TaPtS$_{4}$ (space group P2/m, #10) / rev-vdW-DF2 / formation energy -0.7 eV/atom
GeSn4S7Se3 (space group P3m1) / DFT-HSE06 (remark: doubtful: it includes the strain energy of another functional's geometry) / formation energy -0.3 eV/atom
TiAuAg (space group I4mm) / DFT-PBEsol / formation energy -0.3 eV/atom
BaCuTeO$_{6}$ (space group P$\bar{3}$1m, #162) / DFT-PBEsol / formation energy -1.1 eV/atom
K$_{2}$ZnH$_{4}$ (space group I4/mmm, #139) / LAK / formation energy -0.2 eV/atom
Rh$_{2}$SiAs (space group Pmc2$_{1}$, #26) / DFT-PBEsol / formation energy -0.7 eV/atom
Rb$_{2}$Sb$_{2}$SSe$_{3}$ (space group P1, #1) / MS2 (remark: doubtful: it includes the strain energy of another functional's geometry) / formation energy -0.8 eV/atom
CuSiNS (space group R3m, #160) / DFT-PBEsol / formation energy 0.5 eV/atom
Hf₆ZrTiP₂ (space group P4/mmm, tetragonal) / DFT-PBEsol / formation energy -0.2 eV/atom
InGaB$_{5}$Sb$_{7}$ (space group R3m, #160) / DFT-PBEsol / formation energy 0.4 eV/atom
Ag$_{2}$SbGaTe$_{4}$ (space group C2, #5) / DFT-PBEsol (remark: doubtful: it relaxed to a cell whose proportions differ from the given one's by over 8%) / formation energy 0.0 eV/atom
Rh$_{2}$NiCu$_{2}$Al$_{5}$ (space group Cm, #8) / DFT-PBEsol / formation energy -0.6 eV/atom
BePb$_{3}$S$_{4}$ (space group I$\bar{4}$2m, #121) / vdW-DF2 / formation energy -0.7 eV/atom
V$_{4}$CrMn (space group P4/mmm, #123) / BLYP (remark: doubtful: it includes the strain energy of another functional's geometry) / formation energy -0.1 eV/atom
Ca$_{2}$LaCuSe$_{4}$ (space group Cmmm, #65) / r2SCAN+D3(BJ) (remark: doubtful: it includes the strain energy of another functional's geometry) / formation energy -1.8 eV/atom
AuAlTiSe4 (space group I-4) / DFT-r2SCAN / formation energy -0.8 eV/atom
SrAuPb2Ge (space group I4mm) / DFT-HSE06 (remark: doubtful: it includes the strain energy of another functional's geometry) / formation energy -0.3 eV/atom
V2MoZrN4 (space group P-6m2) / MACE-MPA-0 (machine-learned potential) / formation energy -0.9 eV/atom
La$_{2}$LuSn$_{2}$ (space group Immm, #71) / SevenNet-l3i5 (machine-learned potential) / formation energy -0.7 eV/atom
W$_{2}$VS$_{4}$Te$_{2}$ (space group P3m1, #156) / r2SCAN+D3(BJ) / formation energy -0.7 eV/atom
Mo₂VReS₈ (space group Imm2, No. 44) / PET-OMat-S+D3(BJ) (machine-learned potential) / formation energy -1.0 eV/atom
CsS3 (space group P-1) / DFT-PBEsol / formation energy -0.6 eV/atom
Pd3C (space group P6322) / PET-OMat-S (machine-learned potential) / formation energy 0.1 eV/atom
Sr$_{3}$Ge$_{2}$O$_{7}$ (space group I4/mmm, #139) / MACE-MPA-0 (machine-learned potential) / formation energy -2.5 eV/atom